First-principles data

| compound | space group | system | functional | result |
|---|---|---|---|---|
| orthorhombic ReNBr2 | Imm2, no. 44 | temperature: 300 | Boltzmann equation in PET-MAD, on a structure that the potential relaxed and DFT didn't | fractional contribution of the wave-like channel to κph at T = 300 K from the BTE using a machine-learning potential (MLP) 0.00 %; Γ_4ph/Γ_total of heat-carrying modes (300 K, BTE, ML potential) 13.0 %; Λ at κ_cum/κL = 0.5 (MLP-based phonon BTE, 300 K) 41.7 nm; lattice thermal conductivity along the a axis at 300 K from the Boltzmann transport equation with a machine learning interatomic potential 17.47 W m⁻¹ K⁻¹; phononic thermal conductivity κph parallel to the crystallographic b axis at 300 K from the BTE with a machine learning potential (MLP) 0.38 W m⁻¹ K⁻¹; κph ∥ c (300 K, BTE, ML potential) 7.47 W m⁻¹ K⁻¹ |
| triclinic AlHg4Tl2Br4Cl5 | P1, no. 1 | - | HSEsol | calculated bandgap 3.8 eV |
| RbKTiMoN4 | Pca21 | - | r2SCAN | incompressibility 57 GPa |
| trigonal GaInTeO6(0001) | P312, no. 149 | - | r2SCAN | E_vac − E_VBM 7.9 eV |